Computed values

Task: estimate the DD-RSH-CAM result for interstitial Zn (Znᵢ) in cristobalite-like GeSe₂ (space group I4̄2d) (remark: this charge state isn't settled).
Answer: distance between Zn and its nearest neighbor Se in the +2 charge state 2.52 Å and distance between Zn and its nearest neighbor Se in the 0 charge state 2.46 Å

Q: What does DD-RSH-CAM give for Zn on the W site (Zn_W) in 2H-WSe₂ (space group P6₃/mmc)?
A: The distance between Zn and its nearest neighbor Se in the -2 charge state is 2.56 Å and the distance of the Zn atom from the lattice site, charge -2 is 0.08 Å.

Task: estimate the HSE06 result for Zn on the Sb site (Zn_Sb) in orthorhombic Sb₂Se₃ (space group Pnma) (substitutional on Wyckoff letter c (multiplicity 4), selenium coordination number 6, mean neighbour distance 2.95 Å).
Answer: distance between Zn and its nearest neighbor Se in the +1 charge state 2.39 Å, distance of the Zn atom from the lattice site, charge +1 0.75 Å, distance between Zn and its nearest neighbor Se in the -1 charge state 2.47 Å and distance of the Zn atom from the lattice site, charge -1 0.84 Å

Q: What does DD-RSH-CAM give for Zn on the Ge site (Zn_Ge) in α-GeSe?
A: The distance between Zn and its nearest neighbor Se in the 0 charge state is 2.41 Å, the distance of the Zn atom from the lattice site, charge 0 is 0.77 Å, the distance between Zn and its nearest neighbor Se in the -2 charge state is 2.61 Å and the distance of the Zn atom from the lattice site, charge -2 is 0.42 Å.

Task: estimate the HSE06 result for Zn on the As site (Zn_As) in monoclinic As₂Se₃ (space group P2₁/c) (4e Wyckoff site, 3 Se neighbours, mean distance 2.42 Å) (remark: this charge state isn't settled).
Answer: distance between Zn and its nearest neighbor Se in the +3 charge state 2.48 Å, distance of the Zn atom from the lattice site, charge +3 2.35 Å, distance between Zn and its nearest neighbor Se in the +1 charge state 2.37 Å, distance of the Zn atom from the lattice site, charge +1 1.26 Å, distance between Zn and its nearest neighbor Se in the -1 charge state 2.41 Å and distance of the Zn atom from the lattice site, charge -1 0.57 Å